r2SCAN+rVV10 gives rubidium sodium mercury bromide (RbNaHg₂Br₆) (R3̄) an electron effective mass m* of 0.57 mₑ.
r2SCAN+U gives rubidium copper nickel chloride (Rb₂CuNiCl₆) (I4/mmm) an electron effective mass m* of 3.40 mₑ.
r2SCAN+rVV10 predicts that francium lutetium silver bromide (Fr₂LuAgBr₆) (Fm3̄m) has an electron effective mass m* of 0.29 mₑ.
r2SCAN+rVV10 predicts that NaAlI4 (Pnma) has an electron effective mass m* of 1.00 mₑ.
r²SCAN gives F₈Rb₃Te (I4̄2m) an electron effective mass m* of 8.30 mₑ.
r²SCAN predicts that magnesium zinc molybdenum nitride (MgZn₂MoN₄) (I4̄2m) has an electron effective mass m* of 0.69 mₑ.
r²SCAN predicts that the Hf-V-Ir-Al compound HfVIrAl (F4̄3m) has an electron effective mass m* of 1.10 mₑ.
r²SCAN predicts that calcium iron nitride (Ca₁₁Fe₂N₁₀) (Cm) has an electron effective mass m* of 3.30 mₑ.